At the LDA + Kubo-Greenwood on PBEsol geometries level, randomly distributed substitutional Mn on Cu sites in cubic Cu (space group Fm-3m) (2.9 defects per 100 lattice sites, initialized ferromagnetically, no phonons, orientationally averaged) (remark: over 15% unsure, as the sampled cells differ; functionals differ widely on it; from only two cells) shows a spin-resolved residual resistivity for spin aligned with the starting magnetization of 3.3 μΩ·cm and a ρ_0↓ (↓ = spin antiparallel to the starting moments) of 39 μΩ·cm.
According to r2SCAN + Kubo-Greenwood on PBEsol geometries, Co2Si with an amorphous structure (melt-quench structure, spins initialised parallel, frozen ions) (remark: the same calculation in PBEsol missed its lab check on glasses; this functional tends to overestimate metals' moments; a learned potential made the glass) has a residual resistivity for spin along the initial magnetization, that channel alone of 260 μΩ·cm and a channel-resolved ρ_0, spin antiparallel to the initial moments of 580 μΩ·cm.
At the r2SCAN + Kubo-Greenwood on PBEsol geometries level, amorphous Ni36Al24N40 (melt-quenched, begun with parallel moments, atoms at rest) (remark: the same calculation in PBEsol missed its lab check on glasses; the true value may be far higher, owing to localization; functionals differ widely on it; some moments ended antiparallel, which may not be the lowest order; some light atoms bonded to each other; its elements have begun to separate, so it may depend on the cell's size; not fully relaxed; this functional tends to overestimate metals' moments; a learned potential made the glass) shows a residual resistivity for spin along the initial magnetization, that channel alone of 1400 μΩ·cm and a channel-resolved ρ_0, spin antiparallel to the initial moments of 1200 μΩ·cm.
According to r2SCAN + Kubo-Greenwood on PBEsol geometries, randomly distributed substitutional Ti on Si sites in orthorhombic TiSi (space group Pnma) (12% of Si sites or 6.2 defects per 100 total sites, initial magnetic moments parallel, no phonons, isotropic average) (remark: may be somewhat high, as the method gives the perfect crystal a resistivity too; the host has few or slow carriers, so it may be off severalfold; some moments ended antiparallel, which may not be the lowest order; this functional tends to overestimate metals' moments; relaxed without spin) has a spin-resolved residual resistivity for spin aligned with the starting magnetization of 320 μΩ·cm and a ρ_0↓ (↓ = spin antiparallel to the starting moments) of 350 μΩ·cm.